Relaxed structures from a DFT study of these cases:
- C on O's site with added F near the interface of amorphous HfO2 on amorphous InGaZnO4
- C on O's site near the interface of amorphous HfO2 on amorphous InGaZnO4

They can include metastable forms and reference structures, such as a clean host or a free molecule. Learned potentials proposed many of the starting structures, and made any amorphous part.

A periodic cell (CGa20Hf40In20O159Zn20, charge +4), relaxed in r2SCAN:
260
Lattice="11 0 0 0 11 0 0 0 26.3517" pbc="T T T"
O 7.907 1.027 0.054
O 6.074 8.387 0.065
In 1.714 9.314 0.241
O 4.375 5.701 0.43
O 5.18 0.078 0.48
Ga 0.857 4.323 0.723
O 3.444 8.278 0.665
O 10.353 5.569 0.847
In 9.565 2.122 0.929
Zn 5.22 2.013 1.001
O 0.215 7.94 1.126
O 7.636 9.757 1.518
Zn 6.999 7.531 1.582
O 7.198 5.449 1.651
In 4.833 9.577 1.849
In 1.895 1.034 1.926
In 9.7 9.539 1.884
O 0.746 10.284 1.86
O 0.733 2.824 1.989
O 1.836 5.36 1.988
Zn 7.262 0.576 2.069
O 3.657 2.163 2.217
Ga 9.005 5.503 2.23
In 3.629 6.608 2.181
O 8.793 7.451 2.33
O 6.593 2.409 2.391
Ga 0.666 6.774 2.502
O 9.238 0.841 2.668
O 9.215 3.653 2.66
Zn 6.163 4.229 2.769
O 5.358 7.739 2.759
Zn 2.95 3.795 2.893
O 3.206 10.453 2.875
O 2.007 7.82 3.165
O 5.865 10.849 3.427
O 4.537 4.904 3.464
O 10.465 5.919 3.641
Ga 1.612 9.61 3.595
Zn 4.267 0.962 3.727
Zn 8.098 2.462 3.841
In 0.101 3.834 3.804
O 10.345 9.28 3.955
O 1.209 0.604 4.091
O 7.678 5.95 4.546
In 9.12 7.591 4.538
In 10.175 0.38 4.604
O 2.006 4 4.597
In 5.806 7.103 4.691
Ga 6.83 10.351 4.887
O 3.705 6.793 5.028
O 7.261 8.611 5.027
O 10.245 2.624 5.239
O 6.84 3.201 5.161
O 8.172 0.647 5.269
O 3.753 1.75 5.418
In 3.692 4.75 5.544
O 2.052 9.427 5.493
Ga 7.295 4.791 5.926
In 2.01 0.632 6.045
Zn 5.449 2.154 6.113
Ga 2.999 7.998 6.164
O 5.984 0.102 6.379
O 5.648 5.556 6.357
O 9.94 7.525 6.498
O 10.969 10.768 6.514
Zn 0.391 8.815 6.745
O 4.693 8.547 6.794
Ga 10.679 3.064 6.968
Ga 7.737 1.01 7.097
O 8.356 4.935 7.445
O 0.092 4.774 7.479
O 1.853 7.408 7.476
Ga 4.855 10.208 7.522
O 3.305 4.28 7.598
Ga 9.798 6.119 7.623
Zn 5.573 7.026 7.64
O 1.044 1.93 7.655
O 6.455 2.238 7.81
O 9.224 2.196 7.815
O 3.158 10.951 7.799
Zn 1.802 5.541 8.002
O 8.456 10.648 8.122
In 10.408 0.416 8.442
O 7.16 7.339 8.677
Zn 2.533 2.106 8.788
O 0.585 9.562 8.858
In 7.858 3.489 8.951
O 4.459 6.422 9.148
O 5.74 10.417 9.118
Ga 4.336 4.494 9.164
In 7.58 9.226 9.266
Ga 2.325 10.082 9.266
O 10.216 6.719 9.399
Zn 5.56 1.411 9.557
O 3.987 2.734 9.824
O 6.116 4.526 9.931
O 3.627 8.942 9.896
O 2.336 5.414 10.067
Ga 10.89 8.36 10.103
O 2.198 0.615 10.279
Ga 3.116 7.155 10.33
O 7.196 2.032 10.377
O 10.099 0.76 10.469
In 6.261 6.607 10.464
O 9.272 9.076 10.674
O 8.855 4.096 10.775
Ga 9.526 5.79 10.866
Ga 4.912 9.8 10.988
O 1.474 8.103 11.076
O 6.423 8.731 11.156
O 0.529 3.078 11.35
O 5.173 0.538 11.423
In 8.318 0.695 11.429
Zn 0.707 1.159 11.362
Ga 1.477 4.615 11.489
O 8.04 6.556 11.625
Zn 6.902 3.451 11.718
O 4.431 6.773 11.782
In 3.491 1.608 11.913
O 0.006 5.691 12.001
In 8.348 8.578 12.51
In 9.912 3.384 12.698
O 3.806 9.33 12.742
O 2.814 4.207 12.755
Ga 1.978 8.687 12.832
O 8.18 2.215 12.932
Ga 4.231 5.312 12.854
O 0.753 10.144 12.947
O 5.923 4.495 13.059
O 7.823 10.583 13.085
O 0.417 1.227 13.491
Zn 7.446 5.781 13.481
Zn 5.269 8.095 13.489
O 1.941 7.014 13.585
O 9.922 7.759 13.761
O 9.128 4.932 13.905
O 7.057 7.659 13.898
C 0.478 10.986 13.876
O 0.51 3.964 14.072
Hf 0.102 6.047 14.108
Hf 2.065 2.666 14.39
Hf 7.491 0.995 14.639
O 4.372 5.972 14.614
Zn 3.842 10.23 14.579
O 2.124 9.085 15.024
O 3.206 0.905 15.124
O 0.222 10.713 15.09
O 5.967 2.476 15.166
Zn 8.686 7.65 15.236
Hf 5.41 4.394 15.445
Hf 2.983 7.28 15.429
O 4.691 8.594 15.394
O 8.855 2.512 15.467
O 3.403 3.423 15.705
O 7.134 5.345 15.693
O 1.53 5.855 15.745
O 5.856 10.948 15.681
O 8.691 10.994 15.734
O 10.012 6.175 15.943
O 0.952 2.157 16.054
Hf 8.964 4.435 16.071
Hf 4.685 1.539 16.45
Hf 10.088 1.232 16.484
O 7.657 7.98 16.765
Hf 1.129 9.586 16.798
Hf 6.022 9.219 16.974
O 10.698 8.197 17.217
O 10.811 4.193 17.342
O 2.314 7.827 17.286
O 5.365 4.317 17.407
Hf 1.81 3.317 17.546
Hf 0.517 6.324 17.46
O 10.534 10.666 17.738
O 5.195 7.495 17.834
O 8.248 4.591 17.912
O 5.923 1.513 18.036
O 3.471 2.227 18.125
O 2.32 10.421 18.087
O 9.355 1.922 18.222
Hf 6.686 6.026 18.166
Hf 8.966 8.692 18.276
O 7.53 10.096 18.335
O 1.996 5.159 18.517
O 4.955 9.997 18.521
O 1.019 2.169 18.897
Hf 3.519 8.521 19.038
Hf 5.235 3.208 19.225
Hf 9.877 3.735 19.218
O 8.081 7.146 19.215
O 10.515 6.02 19.256
Hf 9.84 0.444 19.631
Hf 6.31 0.265 19.745
Hf 2.587 0.842 19.681
O 5.812 5.275 19.726
O 1.595 7.819 19.713
O 9.985 9.158 19.915
O 6.829 2.48 20.229
O 4.542 1.298 20.329
O 8.597 4.657 20.431
Hf 1.359 5.81 20.407
O 2.987 9.935 20.541
O 0.617 0.168 20.582
O 4.245 7.572 20.612
O 8.168 0.071 20.709
O 9.753 2.183 20.715
O 4.113 3.83 20.785
O 0.366 4.111 20.762
Hf 9.222 6.505 20.957
Hf 0.766 9.139 21.108
O 2.296 1.994 21.402
O 6.009 9.938 21.419
Hf 4.646 5.71 21.622
O 0.106 7.009 21.713
Hf 7.563 3.547 21.799
O 7.978 7.786 21.842
Hf 0.418 2.293 21.887
O 2.525 5.938 21.995
O 6.499 5.206 22.266
Hf 4.189 9.229 22.267
Hf 7.94 9.754 22.336
Hf 4.127 2.338 22.353
O 10.12 9.554 22.526
O 2.102 8.676 22.582
O 4.045 0.214 22.826
O 8.911 5.497 22.798
O 6.17 2.428 22.895
O 5.086 7.388 23.06
O 4.142 4.288 23.216
O 8.755 2.837 23.27
O 0.599 0.825 23.433
O 0.443 3.414 23.537
Hf 1.526 6.962 23.492
Hf 7.232 6.721 23.557
O 8.518 0.09 23.951
O 7.261 8.766 24.047
O 3.274 2.105 24.301
Hf 9.698 4.384 24.377
Hf 10.394 10.419 24.373
O 3.97 9.255 24.483
O 6.124 0.298 24.581
Hf 7.322 1.973 24.595
O 0.071 6.011 24.568
O 2.941 6.338 24.706
Hf 4.131 0.226 24.881
O 5.879 5.842 24.868
O 0.62 8.605 24.872
Hf 1.21 2.034 25.011
Hf 3.993 4.333 25.197
O 8.496 6.341 25.192
Hf 4.577 7.418 25.327
O 8.221 3.602 25.601
O 5.56 3.062 25.746
Hf 7.279 9.998 25.77
O 10.806 0.758 25.913
O 10.734 3.293 25.926
Hf 10.152 7.262 25.863
O 9.299 9.227 25.875
O 2.249 3.675 26.016
O 2.389 0.375 26.117
Zn 6.848 4.83 26.216

A periodic cell (CGa20Hf40In20O159Zn20, charge +3, net moment 1 μB), relaxed in r2SCAN:
260
Lattice="11 0 0 0 11 0 0 0 26.3517" pbc="T T T"
O 7.957 1.039 0.045
O 6.096 8.377 0.08
In 1.744 9.294 0.25
O 4.407 5.669 0.422
O 5.209 0.075 0.463
Ga 0.835 4.309 0.714
O 3.462 8.242 0.668
O 10.297 5.518 0.756
Zn 5.234 2.016 1.04
In 9.623 2.067 0.974
O 0.237 7.88 1.161
O 7.648 9.764 1.513
Zn 6.984 7.517 1.626
O 7.167 5.425 1.756
In 4.838 9.583 1.834
In 1.894 0.998 1.938
In 9.706 9.513 1.92
O 0.775 10.231 1.864
O 0.715 2.786 1.964
O 1.807 5.348 1.963
Zn 7.292 0.592 2.061
O 3.644 2.14 2.208
Ga 9.014 5.48 2.163
In 3.672 6.536 2.188
O 6.646 2.414 2.369
O 8.77 7.427 2.37
O 9.22 3.628 2.649
Ga 0.705 6.766 2.574
O 9.298 0.751 2.657
O 5.334 7.763 2.787
Zn 2.919 3.767 2.885
O 3.217 10.431 2.876
Zn 6.189 4.191 3.001
O 2.083 7.752 3.24
O 5.844 10.894 3.384
O 4.465 4.854 3.458
O 10.429 5.896 3.622
Ga 1.637 9.57 3.615
Zn 4.237 0.972 3.748
In 0.07 3.805 3.798
Zn 8.137 2.472 3.898
O 10.41 9.227 3.961
O 1.242 0.584 4.099
In 10.209 0.343 4.619
O 1.949 3.995 4.565
In 9.11 7.564 4.574
In 5.778 7.374 4.775
Ga 6.864 10.47 4.822
O 7.444 6.09 4.873
O 7.354 8.758 4.928
O 6.748 3.328 5.029
O 8.187 0.76 5.228
O 10.227 2.601 5.235
O 3.859 6.618 5.245
O 3.748 1.848 5.423
O 2.121 9.388 5.47
In 3.642 4.542 5.612
In 2.036 0.596 6.074
Zn 5.493 2.155 6.095
Ga 7.136 4.77 6.113
Ga 3.004 7.931 6.16
O 5.977 0.126 6.316
O 9.937 7.504 6.512
O 0 10.718 6.503
O 4.781 8.499 6.69
Zn 0.412 8.778 6.784
Ga 10.708 3.058 6.961
O 5.489 5.013 6.984
Ga 7.797 0.998 7.101
O 0.096 4.765 7.493
O 8.393 4.864 7.46
O 1.835 7.403 7.451
Ga 4.893 10.172 7.458
O 1.059 1.898 7.637
Ga 9.785 6.09 7.634
O 3.093 4.169 7.672
Zn 5.478 6.94 7.657
O 3.179 10.81 7.747
O 6.536 2.238 7.754
O 9.28 2.155 7.816
O 8.505 10.587 8.038
Zn 1.774 5.578 8.13
In 10.448 0.388 8.447
O 7.111 7.289 8.622
Zn 2.558 2.35 8.706
Ga 4.644 4.426 8.815
O 0.626 9.553 8.869
In 7.952 3.434 8.981
O 5.755 10.364 9.046
O 4.407 6.331 9.18
In 7.558 9.188 9.188
Ga 2.378 10.089 9.297
O 10.15 6.721 9.414
Zn 5.582 1.343 9.509
O 4.129 2.753 9.697
O 6.257 4.501 9.912
O 3.577 8.9 10.049
O 2.08 5.623 10.138
Ga 10.842 8.379 10.088
O 2.243 0.67 10.226
O 7.23 1.967 10.349
O 10.095 0.778 10.464
In 6.259 6.566 10.456
Ga 3.135 7.117 10.472
O 9.221 9.118 10.638
O 8.906 4.047 10.804
Ga 9.534 5.759 10.889
O 6.484 8.68 11.097
Ga 4.941 9.731 11.136
O 5.202 0.522 11.34
Zn 0.732 1.114 11.316
O 1.224 8.177 11.269
In 8.307 0.603 11.42
O 0.585 3.032 11.355
Ga 1.486 4.598 11.515
Zn 6.863 3.378 11.678
O 8.04 6.498 11.68
O 4.473 6.67 11.797
In 3.516 1.571 11.866
O 10.951 5.565 12.08
In 8.314 8.534 12.441
In 9.907 3.306 12.642
O 2.835 4.122 12.751
O 4.244 9.312 12.839
O 8.174 2.142 12.943
Ga 4.267 5.23 12.875
O 0.511 10.26 12.936
O 5.929 4.367 13.094
Ga 0.934 8.404 13.1
O 7.819 10.51 13.108
Zn 7.412 5.675 13.537
O 0.336 1.31 13.584
O 1.853 6.833 13.569
O 10.171 7.817 13.698
Zn 5.484 8.192 13.709
C 0.33 0.065 13.907
O 9.135 4.849 13.942
O 7.247 7.607 14.006
O 0.525 3.828 14.101
Hf 0.12 5.785 14.184
Hf 2.087 2.553 14.428
Zn 3.58 10.189 14.355
Hf 7.459 0.953 14.642
O 4.337 5.841 14.659
O 1.914 8.981 14.878
O 0.139 10.73 15.124
Zn 8.855 7.69 15.249
O 3.164 0.781 15.257
O 5.835 2.271 15.336
Hf 2.928 7.204 15.318
O 8.778 2.494 15.529
Hf 5.287 4.198 15.539
O 4.574 8.491 15.471
O 5.966 10.756 15.612
O 7.044 5.202 15.676
O 3.248 3.458 15.761
O 1.523 5.761 15.799
O 8.672 10.979 15.758
O 9.986 6.144 15.935
O 0.929 2.102 16.11
Hf 8.867 4.412 16.088
Hf 10.046 1.24 16.511
Hf 4.721 1.036 16.674
O 7.702 7.922 16.774
Hf 1.065 9.563 16.771
Hf 6.009 9.113 16.895
O 2.277 7.835 17.208
O 10.64 8.182 17.194
O 10.812 4.183 17.363
Hf 1.832 3.293 17.529
O 5.312 4.405 17.488
Hf 0.507 6.311 17.47
O 10.445 10.637 17.755
O 8.231 4.613 17.954
O 5.213 7.564 17.987
O 4.726 10.246 18.022
O 6.043 1.586 18.091
O 3.49 2.152 18.144
Hf 6.686 6.034 18.202
O 2.156 10.375 18.154
O 9.356 1.926 18.275
Hf 8.918 8.729 18.302
O 7.373 10.018 18.4
O 2.003 5.149 18.52
O 1.02 2.14 18.919
Hf 3.477 8.564 18.986
Hf 5.259 3.225 19.236
Hf 9.913 3.733 19.238
O 10.541 6.018 19.277
O 8.105 7.153 19.251
Hf 9.945 0.466 19.66
Hf 2.609 0.85 19.693
O 1.621 7.823 19.689
Hf 6.423 0.378 19.799
O 5.857 5.293 19.784
O 9.996 9.164 19.925
O 4.599 1.315 20.34
O 6.87 2.503 20.284
O 8.629 4.652 20.444
Hf 1.4 5.807 20.4
O 3.129 9.96 20.488
O 0.686 0.139 20.629
O 4.237 7.606 20.593
O 8.25 0.099 20.716
O 9.808 2.195 20.759
O 4.12 3.845 20.78
O 0.408 4.123 20.776
Hf 9.247 6.497 20.965
Hf 0.75 9.114 21.12
O 2.332 1.994 21.41
O 6.066 9.967 21.388
Hf 4.672 5.741 21.615
O 0.135 7.014 21.712
Hf 0.463 2.329 21.925
Hf 7.613 3.583 21.856
O 8.024 7.787 21.868
O 2.554 5.951 21.995
Hf 4.234 9.23 22.233
O 6.514 5.219 22.292
Hf 7.976 9.755 22.347
Hf 4.163 2.349 22.354
O 10.157 9.536 22.537
O 2.139 8.69 22.551
O 4.083 0.217 22.818
O 8.922 5.463 22.799
O 6.198 2.453 22.915
O 5.107 7.391 23.04
O 4.161 4.297 23.211
O 8.785 2.839 23.33
O 0.615 0.832 23.445
Hf 1.562 6.974 23.492
O 0.479 3.433 23.564
Hf 7.255 6.723 23.573
O 8.552 0.071 23.952
O 7.254 8.781 24.044
O 3.295 2.112 24.3
Hf 9.691 4.415 24.442
Hf 10.418 10.42 24.39
O 4.006 9.252 24.476
O 6.155 0.318 24.583
Hf 7.327 2.017 24.637
O 0.106 6.024 24.555
O 2.967 6.335 24.706
Hf 4.16 0.224 24.874
O 5.913 5.861 24.887
O 0.661 8.607 24.876
Hf 1.229 2.021 25.023
Hf 3.978 4.323 25.185
O 8.543 6.387 25.162
Hf 4.604 7.421 25.328
O 8.159 3.688 25.603
O 5.547 3.058 25.761
Hf 7.297 10.005 25.774
O 10.853 0.721 25.935
O 10.713 3.244 25.92
Hf 10.192 7.276 25.859
O 9.325 9.223 25.879
O 2.234 3.681 26.006
O 2.421 0.358 26.11
Zn 6.728 4.803 26.332

A periodic cell (CGa20Hf40In20O159Zn20, charge +2), relaxed in r2SCAN:
260
Lattice="11 0 0 0 11 0 0 0 26.3517" pbc="T T T"
O 7.98 1.049 0.036
O 6.125 8.381 0.08
In 1.801 9.3 0.236
O 5.274 0.074 0.427
O 4.453 5.656 0.426
Ga 0.873 4.345 0.688
O 10.329 5.529 0.743
O 3.497 8.225 0.664
In 9.63 2.112 0.933
Zn 5.293 2.011 1.022
O 0.275 7.886 1.165
O 7.664 9.773 1.516
Zn 7.008 7.49 1.597
O 7.187 5.41 1.764
In 4.914 9.572 1.793
O 0.816 10.235 1.845
In 1.912 1.033 1.871
O 0.759 2.826 1.935
In 9.735 9.519 1.888
O 1.837 5.383 1.951
Zn 7.349 0.6 2.076
O 3.677 2.169 2.147
Ga 9.041 5.486 2.136
In 3.707 6.532 2.18
O 8.784 7.414 2.348
O 6.683 2.403 2.373
O 9.358 0.756 2.601
O 9.245 3.638 2.606
Ga 0.74 6.796 2.589
O 3.272 10.489 2.723
O 5.366 7.748 2.768
Zn 2.946 3.772 2.855
Zn 6.228 4.165 3.019
O 2.123 7.777 3.255
O 5.859 10.884 3.348
O 4.5 4.831 3.454
Ga 1.764 9.635 3.54
O 10.456 5.909 3.61
Zn 4.275 0.997 3.682
In 0.097 3.82 3.748
Zn 8.222 2.482 3.931
O 10.385 9.21 3.922
O 1.283 0.631 4.039
In 10.248 0.319 4.543
O 1.961 4.029 4.521
In 9.122 7.559 4.562
In 5.826 7.332 4.744
Ga 6.859 10.446 4.795
O 7.48 6.058 4.928
O 7.356 8.736 4.872
O 6.792 3.312 5.024
O 10.178 2.62 5.135
O 8.197 0.723 5.159
O 3.914 6.617 5.18
O 3.782 1.921 5.342
O 2.455 9.56 5.292
In 3.634 4.554 5.593
In 2.109 0.627 6.032
Ga 3.056 7.998 6.001
Zn 5.499 2.15 6.087
O 5.915 0.118 6.242
Ga 7.17 4.713 6.158
O 0.099 10.598 6.352
O 9.851 7.481 6.529
O 4.822 8.471 6.661
Zn 0.362 8.693 6.819
Ga 10.672 3.088 6.879
O 5.486 4.971 6.946
Ga 7.762 0.98 7.037
O 1.812 7.412 7.166
O 1.046 1.921 7.431
O 0.03 4.809 7.41
Ga 4.833 10.163 7.415
O 9.229 2.15 7.638
O 3.054 4.268 7.631
O 8.332 4.821 7.574
Zn 5.529 6.926 7.604
O 6.532 2.214 7.738
Ga 9.679 6.093 7.685
O 3.112 10.73 7.739
O 8.472 10.476 7.8
Zn 1.715 5.662 8.018
In 10.431 0.321 8.179
O 7.135 7.306 8.584
Ga 4.693 4.353 8.734
Zn 2.285 2.602 8.805
O 0.563 9.467 8.771
O 5.733 10.38 8.964
In 8.03 3.276 9.084
O 4.493 6.273 9.121
In 7.487 9.251 9.143
Ga 2.257 10.132 9.342
O 10.033 6.772 9.442
Zn 5.549 1.3 9.498
O 4.126 2.732 9.55
O 6.277 4.413 9.923
O 9.977 0.909 10.009
O 1.908 6.081 9.977
Ga 10.662 8.481 10.08
O 3.502 8.949 10.071
O 2.048 0.71 10.203
O 1.151 3.278 10.271
Ga 3.321 7.14 10.329
O 7.227 1.821 10.382
In 6.313 6.504 10.403
O 9.053 9.28 10.621
O 9.081 3.943 10.809
Ga 9.519 5.701 10.906
Zn 0.455 1.593 10.995
O 6.381 8.663 11.032
Ga 1.468 4.773 11.202
Ga 4.864 9.739 11.208
O 4.945 0.535 11.264
O 0.879 8.662 11.366
In 8.585 0.658 11.507
O 8.013 6.462 11.646
In 3.318 1.755 11.679
Zn 6.51 3.163 11.685
O 4.508 6.693 11.739
O 10.983 5.568 12.021
In 8.146 8.546 12.408
O 10.302 1.414 12.546
O 2.569 4.478 12.655
In 9.549 3.231 12.915
Ga 4.148 5.296 12.857
O 4.223 9.323 12.917
O 7.64 2.233 13.024
O 5.755 4.369 13.085
Ga 0.559 8.716 13.132
O 7.722 10.532 13.062
Zn 7.27 5.633 13.498
O 9.929 7.839 13.623
O 1.319 0.425 13.714
O 1.606 7.268 13.732
Zn 5.382 8.111 13.753
O 9.058 4.953 13.917
O 7.148 7.544 13.968
O 0.421 3.74 14.079
Hf 0.166 5.773 14.093
C 0.657 10.459 14.135
Zn 3.582 10.366 14.313
Hf 1.977 2.437 14.461
Hf 7.303 0.924 14.596
O 4.227 5.858 14.641
Zn 8.772 7.63 15.206
O 3.31 0.955 15.265
O 2.258 9.271 15.34
O 0.043 10.532 15.305
O 5.813 2.282 15.425
O 8.863 2.488 15.41
Hf 2.883 7.312 15.362
Hf 5.181 4.192 15.53
O 4.703 8.266 15.572
O 5.853 10.702 15.574
O 6.992 5.141 15.667
O 1.533 5.755 15.714
O 3.11 3.477 15.759
O 8.506 10.97 15.796
O 10.005 6.107 15.862
Hf 8.854 4.401 16.046
O 0.853 1.991 16.113
Hf 9.95 1.121 16.463
Hf 4.72 0.992 16.736
O 7.726 7.908 16.788
Hf 6.012 9.08 16.895
Hf 1.054 9.506 16.944
O 10.83 4.165 17.335
O 2.24 7.708 17.314
O 10.613 8.101 17.254
Hf 0.513 6.243 17.399
Hf 1.797 3.216 17.53
O 5.261 4.39 17.492
O 8.255 4.622 17.926
O 10.307 10.557 17.889
O 4.68 10.218 17.993
O 6.069 1.573 18.133
O 5.247 7.571 18.084
O 9.375 1.984 18.22
O 3.472 2.115 18.182
Hf 6.672 6.023 18.187
Hf 8.918 8.728 18.337
O 2.121 10.342 18.314
O 7.323 9.983 18.444
O 2.011 5.06 18.501
O 0.975 2.039 18.955
Hf 3.529 8.551 19.038
Hf 5.276 3.218 19.241
Hf 9.898 3.819 19.215
O 8.06 7.12 19.231
O 10.595 5.981 19.259
Hf 10.016 0.637 19.646
Hf 6.488 0.388 19.821
Hf 2.638 0.821 19.754
O 5.873 5.258 19.787
O 1.704 7.815 19.782
O 9.987 8.694 20.05
O 6.929 2.515 20.285
O 4.645 1.329 20.369
O 8.649 4.75 20.436
Hf 1.449 5.786 20.372
O 3.263 9.972 20.525
O 8.375 0.046 20.661
O 0.666 0.064 20.657
O 4.312 7.613 20.652
O 9.772 2.305 20.779
O 4.133 3.839 20.789
O 0.458 4.112 20.761
Hf 9.291 6.627 20.908
Hf 0.722 9.051 21.158
O 2.34 1.976 21.448
O 6.133 10.014 21.433
Hf 4.72 5.729 21.616
Hf 7.691 3.617 21.832
O 0.201 6.945 21.765
Hf 0.474 2.392 21.935
O 7.995 7.802 21.876
O 2.608 5.926 21.98
O 6.554 5.219 22.302
Hf 4.281 9.229 22.251
Hf 4.21 2.354 22.351
Hf 8.015 9.762 22.366
O 2.176 8.677 22.564
O 10.173 9.499 22.587
O 4.115 0.227 22.828
O 8.965 5.501 22.8
O 6.256 2.471 22.899
O 5.154 7.395 23.079
O 4.215 4.295 23.212
O 8.844 2.87 23.331
O 0.617 0.867 23.45
Hf 1.613 6.944 23.464
O 0.544 3.484 23.56
Hf 7.303 6.722 23.571
O 8.6 0.106 23.951
O 7.323 8.792 24.07
O 3.34 2.131 24.307
Hf 9.721 4.463 24.44
Hf 10.457 10.443 24.407
O 4.043 9.261 24.494
O 6.202 0.328 24.55
Hf 7.375 2.026 24.609
O 0.164 6.037 24.585
O 3.019 6.312 24.701
Hf 4.204 0.238 24.867
O 5.966 5.856 24.898
O 0.695 8.631 24.886
Hf 1.268 2.044 25.013
Hf 4.022 4.317 25.18
O 8.592 6.394 25.172
Hf 4.643 7.408 25.315
O 8.213 3.684 25.619
O 5.599 3.055 25.748
Hf 7.32 10.029 25.777
O 10.759 3.269 25.897
Hf 10.238 7.299 25.86
O 9.364 9.255 25.907
O 10.896 0.752 25.951
O 2.276 3.694 26.006
O 2.453 0.37 26.085
Zn 6.759 4.782 26.337
